PBE0-D3(BJ)//ωB97X-D3(BJ) run on gas-phase dissociative ionization e⁻ + Ir(thd)(CO) → Ir(CO)⁺ + thd + 2 e⁻, thd: 2,2,6,6-tetramethyl-3,5-heptanedionato (remark: not checked against measurements) finished: thermochemical onset at 0 K = 12.27 eV
PBE0-D3(BJ)//ωB97X-D3(BJ) run on gas-phase dissociative electron attachment e⁻ + Ga(OiPr)2 → Ga(OiPr) + OiPr⁻ (remark: not checked against measurements) finished: thermochemical onset at 0 K = -0.07 eV
B2GP-PLYP-D3(BJ)//ωB97X-D3(BJ) run on the gas-phase ion-pair formation e⁻ + WO2(OMe)2 → WO(OMe)2⁺ + O⁻ + e⁻ (remark: not checked against measurements) finished: thermochemical onset at 0 K = 12.83 eV
r2SCAN-D4//ωB97X-D3(BJ) run on the gas-phase dissociative ionization e⁻ + YCl3(NH3) → YCl2(NH3)⁺ + Cl + 2 e⁻ (remark: not checked against measurements) finished: thermochemical onset at 0 K = 11.22 eV
B2GP-PLYP-D3(BJ)//ωB97X-D3(BJ) run on dissociative electron capture by FeF to give Fe + F⁻ in the gas phase (remark: not checked against measurements; a ground state's spin is unsure) finished: thermochemical onset at 0 K = 1.24 eV
ωB97M-V//ωB97X-D3(BJ) run on dissociative electron attachment to gas-phase WH2F3 yielding WHF3⁻ + H (remark: not checked against measurements; a ground state's spin is unsure) finished: thermochemical onset at 0 K = 0.63 eV
r2SCAN-D4//ωB97X-D3(BJ) run on gas-phase dissociative electron attachment e⁻ + FeMe2 → FeMe⁻ + CH3 (remark: not checked against measurements) finished: thermochemical onset at 0 K = 1.46 eV
B2GP-PLYP-D3(BJ)//ωB97X-D3(BJ) run on gas-phase ion-pair formation e⁻ + Ru(allyl)Cl(CO)3 → Ru(allyl)(CO)3⁺ + Cl⁻ + e⁻ (remark: not checked against measurements) finished: thermochemical onset at 0 K = 6.81 eV
CCSD(T)//ωB97X-D3(BJ) run on the gas-phase dissociative electron attachment e⁻ + CuMe → Cu⁻ + CH3 (remark: not checked against measurements) finished: thermochemical onset at 0 K = 1.25 eV
r2SCAN-D4//ωB97X-D3(BJ) run on gas-phase EI fragmentation ZrFCl2 + e⁻ → [ZrFCl]⁺ + Cl + 2e⁻ (remark: not checked against measurements) finished: thermochemical onset at 0 K = 12.56 eV
B2GP-PLYP-D3(BJ)//ωB97X-D3(BJ) run on the gas-phase ion-pair formation e⁻ + CHFBr2 → CHFBr⁺ + Br⁻ + e⁻ (remark: not checked against measurements) finished: thermochemical onset at 0 K = 7.75 eV
ωB97M-V//ωB97X-D3(BJ) run on the gas-phase dissociative electron attachment e⁻ + RuCl3Br → RuCl2Br + Cl⁻ (remark: not checked against measurements; a ground state's spin is unsure) finished: thermochemical onset at 0 K = -1.21 eV
CCSD(T)//ωB97X-D3(BJ) run on gas-phase dissociative ionization e⁻ + Ti(OMe) → Ti + OCH3⁺ (rearranged) + 2 e⁻ (remark: not checked against measurements; a ground state's spin is unsure) finished: thermochemical onset at 0 K = 11.03 eV
r2SCAN-D4//ωB97X-D3(BJ) run on gas-phase dissociative ionization e⁻ + InMeF2 → InF2⁺ + CH3 + 2 e⁻ (remark: not checked against measurements) finished: thermochemical onset at 0 K = 11.53 eV
r2SCAN-D4//ωB97X-D3(BJ) run on the gas-phase dissociative ionization e⁻ + HiPr-amd → CH3CHNC(CH3)NHCH(CH3)2 + CH3⁺ + 2 e⁻, parent molecule: N,N'-diisopropylacetamidine finished: thermochemical onset at 0 K = 12.89 eV
B2GP-PLYP-D3(BJ)//ωB97X-D3(BJ) run on gas-phase dissociative ionization e⁻ + HfH(NMe2) → Hf(NMe2)⁺ + H + 2 e⁻ (remark: not checked against measurements; the spin-orbit correction may lower a closed shell slightly too much) finished: thermochemical onset at 0 K = 8.64 eV